Computed values

[DFT (r2SCAN)] LaYO2(O2) in Cm: RMS atomic displacement (O, a axis, 298 K) = 0.082 angstrom, u_rms(O) along b at 298 K = 0.085 angstrom, rms displacement of O along c at 298 K = 0.082 angstrom
[r²SCAN+rVV10] ordered Hf0.75Zr0.25S2 in R-3m: rms displacement of Hf along c at 298 K = 0.136 angstrom, square root of the mean-square displacement (MSD) of Hf along an axis normal to c at 298 K = 0.079 angstrom, rms displacement of Zr along c at 298 K = 0.151 angstrom, square root of the mean-square displacement (MSD) of Zr along an axis normal to c at 298 K = 0.081 angstrom, rms displacement of S along c at 298 K = 0.112 angstrom, square root of the mean-square displacement (MSD) of S along an axis normal to c at 298 K = 0.091 angstrom
[DFT (r2SCAN)] Ta3S4 in P63/m: rms displacement of Ta along c at 298 K = 0.069 angstrom, square root of the mean-square displacement (MSD) of Ta along an axis normal to c at 298 K = 0.062 angstrom, rms displacement of S along c at 298 K = 0.067 angstrom, square root of the mean-square displacement (MSD) of S along an axis normal to c at 298 K = 0.072 angstrom
[r²SCAN+rVV10] NaGdSe2 in R-3m: rms displacement of Na along c at 298 K = 0.126 angstrom, square root of the mean-square displacement (MSD) of Na along an axis normal to c at 298 K = 0.138 angstrom, rms displacement of Gd along c at 298 K = 0.103 angstrom, square root of the mean-square displacement (MSD) of Gd along an axis normal to c at 298 K = 0.081 angstrom, rms displacement of Se along c at 298 K = 0.095 angstrom, square root of the mean-square displacement (MSD) of Se along an axis normal to c at 298 K = 0.090 angstrom
[r²SCAN+U] Mg3MnO4 in Pmmm: RMS atomic displacement (Mg, a axis, 298 K) = 0.066 angstrom, u_rms(Mg) along b at 298 K = 0.068 angstrom, rms displacement of Mg along c at 298 K = 0.066 angstrom, RMS atomic displacement (Mn, a axis, 298 K) = 0.070 angstrom, u_rms(Mn) along b at 298 K = 0.061 angstrom, rms displacement of Mn along c at 298 K = 0.066 angstrom
[DFT (r2SCAN)] Ag6PdF12 in R-3: rms displacement of Ag along c at 298 K = 0.123 angstrom, square root of the mean-square displacement (MSD) of Ag along an axis normal to c at 298 K = 0.141 angstrom, rms displacement of Pd along c at 298 K = 0.102 angstrom, square root of the mean-square displacement (MSD) of Pd along an axis normal to c at 298 K = 0.112 angstrom, rms displacement of F along c at 298 K = 0.171 angstrom, square root of the mean-square displacement (MSD) of F along an axis normal to c at 298 K = 0.168 angstrom
[r²SCAN+U] Co2GeO4 (cobalt orthogermanate) in R-3m: rms displacement of Co along c at 298 K = 0.069 angstrom, square root of the mean-square displacement (MSD) of Co along an axis normal to c at 298 K = 0.067 angstrom, rms displacement of Ge along c at 298 K = 0.058 angstrom, square root of the mean-square displacement (MSD) of Ge along an axis normal to c at 298 K = 0.058 angstrom, rms displacement of O along c at 298 K = 0.072 angstrom, square root of the mean-square displacement (MSD) of O along an axis normal to c at 298 K = 0.072 angstrom
[DFT (r2SCAN)] Ba3(BO3)P in P63/mmc: rms displacement of Ba along c at 298 K = 0.114 angstrom, square root of the mean-square displacement (MSD) of Ba along an axis normal to c at 298 K = 0.102 angstrom, rms displacement of B along c at 298 K = 0.107 angstrom, square root of the mean-square displacement (MSD) of B along an axis normal to c at 298 K = 0.077 angstrom, rms displacement of P along c at 298 K = 0.104 angstrom, square root of the mean-square displacement (MSD) of P along an axis normal to c at 298 K = 0.114 angstrom